{"compound": "amorphous Ta₂O₅ with a surface OH density of 4.7 nm⁻²", "system": "C atom (in C8H19N2Ta; bonded to 2 H, N and C; C-N 1.46 Å, C-C 1.52 Å) of the adsorbed product of the step O-H* + O-Ta(NtBu)(NEt2)2* → (O)2Ta(NtBu)(NEt2)* + HNEt2 (earlier: Ta(NtBu)(NEt2)3 binds at O-H and loses NEt2 as HNEt2), coverage 0.79 × 10¹⁴ cm⁻²", "method": "r2SCAN on r2SCAN+rVV10 geometries", "remark": "one small patch, and a learned potential made the glass; the surface is metastable, as it has a lower form; the product may have lower forms", "Bader effective charge of carbon in the ground state [e]": 0.39, "Bader charge on core-ionised C, counting the hole's positive charge [e]": -0.71, "increase in the adsorbate's Bader electron population with the core hole (an overestimate of the charge transfer)": 0.14}
{"compound": "amorphous SiO₂ surface at a coverage of 4.1 Si-CH₃ groups per nm²", "system": "C atom (in a molecule with no bond to the surface; bonded to 3 H and Hf) of intact adsorbed Hf(MeCp)2Me(OMe), coverage 0.69 × 10¹⁴ cm⁻²", "method": "r2SCAN on r2SCAN+rVV10 geometries", "remark": "one small patch, and a learned potential made the glass", "Bader effective charge of carbon in the ground state [e]": -0.41}
{"compound": "bare TiN(100)", "system": "C atom (bonded to H and 2 C; one of 2 alike) of intact adsorbed CoCp(CO)2, coverage 0.86 per nm²", "method": "r2SCAN on r2SCAN+rVV10 geometries", "remark": "partly dissociated, with a bond stretched by over 18%", "Bader effective charge of carbon in the ground state [e]": -0.11, "initial-state C 1s CLS range over like atoms (max − min) [eV]": 0.05}
{"compound": "bare W(110)", "system": "C atom (bonded to 3 H and C; 2.8 Å above the adsorbate-free surface's top heavy atom) of intact adsorbed ZnEt2, coverage 0.88 per nm²", "method": "r2SCAN on r2SCAN+rVV10 geometries", "remark": "at best metastable, as a reacted form is lower", "Bader effective charge of carbon in the ground state [e]": -0.03, "Bader charge on core-ionised C, counting the hole's positive charge [e]": -1.12, "increase in the adsorbate's Bader electron population with the core hole (an overestimate of the charge transfer)": 0.53}
{"compound": "hydroxylated anatase TiO2(001), with 4.7 terminal OH per nm²", "system": "C atom (bonded to 2 H, N and C; one of 3 alike) of intact adsorbed NEt3, coverage 0.78 per nm²", "method": "r2SCAN on r2SCAN+rVV10 geometries", "remark": "the real surface's full reconstruction is left out; at best metastable, as a reacted form is lower", "Bader effective charge of carbon in the ground state [e]": 0.27, "Bader charge on core-ionised C, counting the hole's positive charge [e]": -0.77, "increase in the adsorbate's Bader electron population with the core hole (an overestimate of the charge transfer)": 0.13}
{"compound": "bare cubic TaN(100), distorted", "system": "C atom (bonded to 2 H and 2 C) of intact adsorbed EtCOOH, coverage 0.65 per nm²", "method": "r2SCAN on r2SCAN+rVV10 geometries", "remark": "the thin slab distorts; the surface is metastable, as it has a lower form; at best metastable, as a reacted form is lower; the hole is probably overscreened in this small cell", "Bader charge on core-ionised C, counting the hole's positive charge [e]": -1.09, "increase in the adsorbate's Bader electron population with the core hole (an overestimate of the charge transfer)": 0.50}
{"compound": "4H-silicon carbide", "system": "C-site Se, 4H polytype, charge 0, on the C site with 4 Si at 1.88 to 1.90 Å, atom: C with 4 Si at 1.84 to 1.90 Å, 3.2 Å from the defect", "method": "r2SCAN", "ground-state partial charge on carbon from Bader analysis [e]": -2.74, "C Bader charge variation ΔQ with respect to the perfect lattice [e]": -0.01}
{"compound": "bare Cu(100)", "system": "C atom (bonded to H, 2 C and Hf; one of 5 alike) of intact adsorbed HfCp(NMe2)3, coverage 0.99 per nm²", "method": "r2SCAN on r2SCAN+rVV10 geometries", "remark": "the hole is probably overscreened in this small cell; a charge-transfer final state, so the main line may lie higher", "Bader charge on core-ionised C, counting the hole's positive charge [e]": -1.30, "increase in the adsorbate's Bader electron population with the core hole (an overestimate of the charge transfer)": 0.82}